## V2Rh3(010) surface (No. 71), d_slab = 7.1 Å
DFT-HSE06 results
E_vac − EF: 4.5 eV

## CoCu2Al4 (C2/m), (001) surface, 8.0 Å film
BEEF-vdW results
E_vac − EF: 4.2 eV

## CoNiAs (Pnma), (010) surface, 7.0 Å film
DFT (LDA) results
E_vac − EF: 4.7 eV

## PdSe2, slab model of the (11-20) surface, ~8 Å thick
DFT-r2SCAN results
E_vac − EF: 4.8 eV

## ZrAuGa, slab model of the (11-20) surface, ca. 9 Å thick, outermost gold exchanged for copper
DFT-PBEsol results
E_vac − EF: 4.2 eV

## Ta8Zn, slab model of the (110) surface, ca. 14 Å thick, outermost tantalum exchanged for niobium
DFT-PBEsol results
E_vac − EF: 4.7 eV

## V2WB6(10-10) surface (No. 191), d_slab = 18.1 Å
DFT-r2SCAN results
E_vac − EF: 5.3 eV

## ZrRhCuSi2(100) surface (No. 119), d_slab = 3.7 Å
HISS results
E_vac − EF: 4.3 eV

## TiTa2Si2 (P4/mbm), (100) surface, 13.2 Å film
r2SCAN+SOC results
E_vac − EF: 4.3 eV

## LuLaO2 (R-3m), (11-20) surface, 5.1 Å film
WC results
E_vac − EF: 2.0 eV

## VCo3(0001) surface (No. 166), d_slab = 8.0 Å
DFT-PBEsol results
remark: doubtful
E_vac − EF: 5.1 eV

## YScAs(100) surface (No. 129), d_slab = 4.1 Å
DFT (LDA) results
E_vac − EF: 3.4 eV

## Hf5In(10-10) surface (No. 189), d_slab = 9.4 Å
DFT-r2SCAN results
E_vac − EF: 3.2 eV

## RhPd4Zn5(101) surface (No. 123), d_slab = 11.9 Å
DFT-r2SCAN results
E_vac − EF: 4.3 eV

## Ru3Co3Ni2Al4(100) surface (No. 10), d_slab = 18.2 Å
DFT-PBEsol results
E_vac − EF: 4.8 eV

## MnPSe4 (No. 12), ultrathin sheet, layer count 2
r2SCAN+rVV10 results
E_vac − EF: 5.4 eV

## Pt2AuAg8(100) surface (No. 12), d_slab = 7.0 Å
DFT-PBEsol results
E_vac − EF: 5.1 eV

## PdAu2Sn6, slab model of the (100) surface, ~10 Å thick, indexed on the ordered crystal's axes, outermost Sn replaced by Pb
DFT-HSE06 results
E_vac − EF: 4.2 eV

## ZrWO4 (I41/amd), (110) surface, 5.2 Å film
r2SCAN+rVV10 results
E_vac − EF: 3.3 eV

## Mg3PtAu2 (P4/mmm), (101) surface, 6.0 Å film
r2SCAN+SOC results
E_vac − EF: 3.9 eV

## Ir2Zn2B(100) surface (No. 127), d_slab = 11.3 Å
DFT-PBEsol results
E_vac − EF: 4.4 eV

## La2Ir(10-10) surface (No. 164), d_slab = 14.6 Å
r2SCAN+SOC results
E_vac − EF: 2.5 eV

## Ag5Al(10-10) surface (No. 189), d_slab = 4.3 Å
DFT-HSE06 results
remark: doubtful
E_vac − EF: 4.1 eV

## Au5Cu(10-10) surface (No. 189), d_slab = 8.5 Å
HSEsol results
E_vac − EF: 5.0 eV